When the cleavage of the W–O bond by aqueous OH⁻ in the WO2(OH)-OWO2OH cluster model of WO3 (2 further explicit waters, etchant at 1 mol/L, hydrolysis) is calculated with B3LYP-D4/C-PCM (remark: this method missed its lab check; the metal has fewer neighbors than in many solids, so may react far more easily than its film; the metal may hold too few waters; ωB97M-V's barriers on metals are below measured ones; forms with a further bridge, which can be much lower, were left out), the increase in Gibbs energy at 25 °C across the pair of points setting the barrier in ωB97M-V is 29.3 kJ/mol.
We ran B3LYP-D4/C-PCM on hydrolytic Zr–N bond cleavage with H3O⁺ in acidic aqueous solution (oxidised zirconium nitride surface modelled as a Zr(OH)3-NHZr(OH)3 cluster) (3 further explicit waters, etchant at 1 mol/L, hydrolysis) (remark: this method missed its lab check; rough, as its top isn't a saddle; the metal has fewer neighbors than in many solids, so may react far more easily than its film; the metal may hold too few waters; ωB97M-V's barriers on metals are below measured ones; forms with a further bridge, which can be much lower, were left out) and found that its increase in Gibbs energy at 25 °C across the pair of points setting the barrier in ωB97M-V is 47.9 kJ/mol.
We ran B3LYP-D4/C-PCM on the aqueous cleavage of the Si-C bond of Si(CH3)2(OH)-CH3 (a cluster model of a low-k organosilicate) by HF2⁻ (3 further explicit waters, etchant at 1 mol/L, direct path with no adduct) (remark: this method missed its lab check; B3LYP-D4 and ωB97M-V disagree, so the saddle may be misplaced) and found that its increase in Gibbs energy at 25 °C across the pair of points setting the barrier in ωB97M-V is 192.3 kJ/mol.
We ran B3LYP-D4/C-PCM on the aqueous cleavage of the Al-O bond of Al(OH)F(H2O)-OAl(OH)2(H2O) (a cluster model of Al2O3) by F⁻ (3 further explicit waters, etchant at 1 mol/L, a path on which the metal first binds the new group) (remark: this method missed its lab check; the metal has fewer neighbors than in many solids, so may react far more easily than its film; the metal may hold too few waters; ωB97M-V's barriers on metals are below measured ones; forms with a further bridge, which can be much lower, were left out) and found that its increase in Gibbs energy at 25 °C across the pair of points setting the barrier in ωB97M-V is 28.3 kJ/mol.
We ran B3LYP-D4/C-PCM on the aqueous cleavage of the Ga-O bond of [Ga(H2O)5-OH2]³⁺ by water (3 further explicit waters, in pure water, water exchange) (remark: this method missed its lab check; continuum solvation is poor at so high a charge; ωB97M-V's barriers on metals are below measured ones) and found that its increase in Gibbs energy at 25 °C across the pair of points setting the barrier in ωB97M-V is 45.7 kJ/mol.
We ran B3LYP-D4/C-PCM on the aqueous reaction in which NH3 breaks the Ge-Ge bond of the Ge model cluster Ge(GeH3)(OH)2-GeH3 (3 further explicit waters, etchant at 1 mol/L, direct path with no adduct) (remark: this method missed its lab check; ωB97M-V's barriers for Ge and SiGe are far above those from measured etch rates) and found that its increase in Gibbs energy at 25 °C across the pair of points setting the barrier in ωB97M-V is 126.4 kJ/mol.
When the aqueous cleavage of the Sn-O bond of Sn(OH)3-OIn(OH)2(H2O) (a cluster model of an oxide of In, Ga, Zn or Sn, such as IGZO or ITO) by H2O2 (keeping its O-O bond) (3 further explicit waters, etchant at 1 mol/L, a path on which the metal first binds the new group) is calculated with B3LYP-D4/C-PCM (remark: this method missed its lab check; the metal has fewer neighbors than in many solids, so may react far more easily than its film; the metal may hold too few waters; ωB97M-V's barriers on metals are below measured ones; forms with a further bridge, which can be much lower, were left out), the increase in Gibbs energy at 25 °C across the pair of points setting the barrier in ωB97M-V is 37.3 kJ/mol.
We ran B3LYP-D4/C-PCM on the cleavage of the Hf–O bond by aqueous F⁻ in the Hf(OH)3-OHf(OH)3 cluster model of HfO2 (1 further explicit water, etchant at 1 mol/L, a path on which the metal first binds the new group) (remark: this method missed its lab check; the metal has fewer neighbors than in many solids, so may react far more easily than its film; the metal may hold too few waters; with so few waters the separated reactants lie too high, so the etchant seems too reactive; ωB97M-V's barriers on metals are below measured ones; forms with a further bridge, which can be much lower, were left out) and found that its increase in Gibbs energy at 25 °C across the pair of points setting the barrier in ωB97M-V is 61.3 kJ/mol.
We ran B3LYP-D4/C-PCM on the breaking of the Ge-O bond in a cluster model of GeO2, GeCl(OH)2-OGeH3, on reaction with H3PO4 in the aqueous phase (3 further explicit waters, etchant at 1 mol/L, associative path) (remark: this method missed its lab check; rough, as its top isn't a saddle) and found that its increase in Gibbs energy at 25 °C across the pair of points setting the barrier in ωB97M-V is 16.6 kJ/mol.
We ran B3LYP-D4/C-PCM on cleavage of the Si–C bond in SiF3-CH3, a molecular model of low-k organosilicate glass, by the HF2⁻ ion in water (no further explicit waters, etchant at 1 mol/L, associative path) (remark: this method missed its lab check; with so few waters the separated reactants lie too high, so the etchant seems too reactive) and found that its increase in Gibbs energy at 25 °C across the pair of points setting the barrier in ωB97M-V is 129.2 kJ/mol.
We ran B3LYP-D4/C-PCM on the aqueous cleavage of the Si-N bond of Si(NH2)3-NHSiH3 (a cluster model of silicon nitride) by H2O2 (keeping its O-O bond) (3 further explicit waters, etchant at 1 mol/L, associative path) (remark: this method missed its lab check; ωB97M-V's Si-N barriers are far below those from measured etch rates) and found that its increase in Gibbs energy at 25 °C across the pair of points setting the barrier in ωB97M-V is 51.3 kJ/mol.
When the aqueous cleavage of the Si-O bond of SiF3-OB(OH)2 (a cluster model of borosilicate glass) by HF (3 further explicit waters, etchant at 1 mol/L, associative path) is calculated with B3LYP-D4/C-PCM (remark: this method missed its lab check), the increase in Gibbs energy at 25 °C across the pair of points setting the barrier in ωB97M-V is 23.7 kJ/mol.
When the hydrolytic cleavage of the Si-Si bond of SiH2(OH)-SiH2SiH3 in liquid water (cluster model for Si) (3 further explicit waters, in pure water, direct path with no adduct) is calculated with B3LYP-D4/C-PCM (remark: this method missed its lab check), the increase in Gibbs energy at 25 °C across the pair of points setting the barrier in ωB97M-V is 106.9 kJ/mol.
We ran B3LYP-D4/C-PCM on the aqueous cleavage of the Ga-O bond of Ga(OH)2(H2O)-OGa(OH)2(H2O) (a cluster model of Ga2O3) by NH2OH (by its O) (3 further explicit waters, etchant at 1 mol/L, a path on which the metal first binds the new group) (remark: this method missed its lab check; the metal has fewer neighbors than in many solids, so may react far more easily than its film; the metal may hold too few waters; ωB97M-V's barriers on metals are below measured ones; forms with a further bridge, which can be much lower, were left out) and found that its increase in Gibbs energy at 25 °C across the pair of points setting the barrier in ωB97M-V is 25.5 kJ/mol.
We ran B3LYP-D4/C-PCM on the HF-assisted [GeF4-F]⁻ + H2O reaction (Ge–F bond cleavage, aqueous) (3 further explicit waters, etchant at 1 mol/L, associative path) (remark: this method missed its lab check) and found that its increase in Gibbs energy at 25 °C across the pair of points setting the barrier in ωB97M-V is 59.5 kJ/mol.
We ran B3LYP-D4/C-PCM on Si–Si bond breaking by F⁻ attack on Si(OH)3-SiH3 in water (cluster model for Si) (6 further explicit waters, etchant at 1 mol/L, associative path) (remark: this method missed its lab check) and found that its increase in Gibbs energy at 25 °C across the pair of points setting the barrier in ωB97M-V is 61.2 kJ/mol.